rutile TiO2 (P42/mnm), substitutional Ag on the Ti site (AgTi), charge -2, spin 1/2, about C2h symmetry, nucleus: O with 2 Ti at 1.81 to 1.85 Å and 1 Ag at 2.30 Å, 2.3 Å from the atom with the most spin, mean of 2 alike by HSE06 => ¹⁷O HFC principal value A_ii (lowest in magnitude) 0.98 MHz, intermediate-magnitude principal value of the ¹⁷O hyperfine tensor 1.11 MHz, ¹⁷O principal hyperfine coupling constant (largest in magnitude) -9.32 MHz, core spin-polarisation contribution to A_iso(¹⁷O) 2.74 MHz